Calculations on LaTe2 (lanthanum ditelluride) [I4/mmm, No. 139] with DFT-PBE yield a ΔEf of -1.17 eV atom⁻¹.